{"formula": "SrCa12Zn6", "sg": "Im-3", "xc": "r²SCAN", "volume per atom [Å³ per atom]": 33.7}